Pb3Si(102) surface in P-4m2 / r2SCAN+rVV10 (remark: perhaps lowered by a distortion) / E_surf: 0.39 J m-2
Sr23BeHf4O32(001) surface in Cm / DFT (r2SCAN) (remark: may be polar) / E_surf: 0.64 J m-2